| formula | symmetry | functional | remark | magnetic moment per atom [μ_B/atom] |
|---|---|---|---|---|
| rhombohedral Y2Ni3Ga | R-3m, rhombohedral | r2SCAN | - | 0.00 |
| Ta21Se4S5 | C2/m | r2SCAN+rVV10 | - | 0.00 |
| tetragonal GeS2 | P-4c2, tetragonal | r2SCAN+D4 | - | 0.00 |
| Y3ScAl4O12 | Pm | r2SCAN | - | 0.00 |
| rhombohedral Ca2DyTaO6 | R3, rhombohedral | r2SCAN | 4f moments left out | 0.00 |
| cubic HeNi4P12 | Im-3, cubic | r2SCAN | - | 0.00 |
| MgRuAl2 | Fm-3m | r2SCAN | - | 0.00 |
| Sr10Mg9Si10 | P-4 | r2SCAN | - | 0.00 |
| orthorhombic Sr2PtGe3 | Pmm2, orthorhombic | r2SCAN | - | 0.00 |
| rhombohedral Zr4C3O2 | R-3m, rhombohedral | r2SCAN | - | 0.00 |
| α-PdSn2 | - | r2SCAN | - | 0.00 |
| LuScAl | P4mm | r2SCAN | the magnetic order is undecided | 0.00 |